Calculated properties

compound; symmetry; case; theory; lowest optical-branch frequency at the BZ center (negative for an imaginary mode) [cm^-1]
LiPtCd2; Fm-3m; on the lattice of LiPtIn2; PET-OMAD-S (machine-learned potential); 112.5
tetragonal NbSeF2; #123; -; SevenNet-l3i5 (machine-learned potential); 70.79
hexagonal sodium antimonide; #194; -; PET-OMat-S (machine-learned potential); 41.42
trigonal Cd3MgZn2O6; #157; +1% strain along [11-20], no Poisson relaxation; DFT (r2SCAN); 73.34
CdI2-type platinum diselenide; -; -1% equibiaxial strain in (0001); PBE+D3(BJ); 163.0
rhombohedral CuBiO3; #167; -; DFT-PBE; 54.17
tetragonal Ag2CdGeSe4; #121; -; DFT-PBE; 29.45
trigonal ordered HgS0.625Se0.375; #156; -; PET-OMat-S (machine-learned potential); 13.95
AgPO3; R3m; -; SevenNet-l3i5 (machine-learned potential); -143.4
tetragonal NaSr2SiI; #99; +4.5% shear, axes [100] and [001]; vdW-DF-C09; 41.99
Li2MgZrO4; I-4m2; +1.6% uniaxial strain along [001]; rigid-ion Morse (force field); -150.9
rhombohedral ordered Mg0.5Zn0.5Se; #160; -0.75% equibiaxial strain in (0001); DFT (LDA); 49.73
Pb3Zr3In2N2; P-4m2; -; PET-MAD-S 1.6 (machine-learned potential); -39.91
orthorhombic TeMoO6; #25; -; PET-OMat-S (machine-learned potential); -275.6
trigonal GaAlNP; #156; -; PET-OMat-S (machine-learned potential); 74.61
trigonal InGaAlN3; #156; -; PET-OMat-S (machine-learned potential); 93.15
rhombohedral gallium arsenide (GaAs); #166; in the unit cell of GaP; DFT (r2SCAN); 44.84
cubic Au3NbSe4; #215; -; PET-OMAD-S (machine-learned potential); 31.29
monoclinic CaMgZn4As4; #10; +2.25% shear, axes [100] and [010]; PET-MAD-S 1.6+D3(BJ) (machine-learned potential); 64.55
ScIn3N4; Pm-3m; -1.5% biaxial strain in the (001) plane; MACE-MPA-0+D3(BJ) (machine-learned potential); 107.1
orthorhombic Hf2MoTi2N5; #44; -; MACE-MPA-0 (machine-learned potential); -83.94
GaAlP2; R3m; -1.5% biaxial strain in the (0001) plane; DFT-PBE; 81.57
cubic LiCaHgAl; #216; -; SevenNet-l3i5 (machine-learned potential); 69.85
α-GeTe; R3m; -; PET-OMat-S (machine-learned potential); 97.46
monoclinic CoPdSi2; #4; -; PET-OMat-S (machine-learned potential); 97.27
cubic RuNiSi; #216; -; DFT (r2SCAN); 224.8
orthorhombic NbRu3O8; #65; -; GFN1-xTB (tight binding); -118.4
Ga4AlN5; R3m; -; SevenNet-0+D3(BJ) (machine-learned potential); 84.51
SnSSe; -; sheet; PET-OMat-S (machine-learned potential); 128.9
trigonal Ga2NP; #156; -; optB88-vdW; 84.24
c-boron nitride; -; -1.5% [111] uniaxial strain; DFT (LDA); 1080
FeCoPtNi; Pmmm; -; optB88-vdW; 127.3